Computed values

| Compound | Symmetry | Case | Theory | Remark | Relative energy vs. the Cm ordering with 33% heteroatomic pairs [meV/atom] |
|---|---|---|---|---|---|
| In3NAsSb | Cm, No. 8 | Cm order with 56% unlike pairs | r²SCAN | - | -45.60 |
| Mg3HgZn2S6 | P1 | P1 order with 50% unlike pairs | WC | doubtful: it includes the strain energy of another functional's geometry | -2.030 |